DFT results

InGaZnO4 (P2/m), Cr on Ga's site, Ga and Zn ordered in rows, charge +1, spin 1, about Cs symmetry, nucleus: In with 6 O at 2.14 to 2.23 Å, 3.61 Å from the atom with the most spin, mean of 2 alike by r²SCAN on HSE06 geometries (remark: the isotropic part lacks core polarization) => isotropic ¹¹⁵In hyperfine coupling a 24.2 MHz, axial ¹¹⁵In hyperfine coupling b (A∥ = a + 2b) 1.37 MHz
indium phosphide, Va_{In} defect, charge -2, spin 1/2, about C3v symmetry, nucleus: In with 4 P at 2.56 Å, 6.36 Å from the atom with the most spin, mean of 3 alike by DD-PBE0 on HSE06 geometries (remark: the isotropic part lacks core polarization) => isotropic ¹¹⁵In hyperfine coupling a 5.20 MHz, axial ¹¹⁵In hyperfine coupling b (A∥ = a + 2b) 3.45 MHz
bixbyite indium oxide (Ia-3, cubic), N_{i} defect, charge 0, spin 1/2, about C1 symmetry, nucleus: In with 5 O at 2.12 to 2.24 Å and 1 N at 2.16 Å, 2.16 Å from the atom with the most spin by DFT-HSE06 (remark: the isotropic part lacks core polarization) => isotropic ¹¹⁵In hyperfine coupling a -50.7 MHz, axial ¹¹⁵In hyperfine coupling b (A∥ = a + 2b) 6.48 MHz